Computed values

PBEsol predicts that SrLaIr4Ge4 (Cmmm) has a DOS within ~0.2 eV of E$_F$ of 0.355 states/eV per atom, an arithmetic mean of the Voigt and Reuss shear moduli of 80.87 GPa, an aggregate Young's modulus Y (VRH) of 201.7 GPa, a Poisson's ratio ν$_H$ in the Hill approximation of 0.247, an isotropic aggregate V$_P$ of 4.552 km/s and a transverse elastic wave velocity in the polycrystal of 2.638 km/s.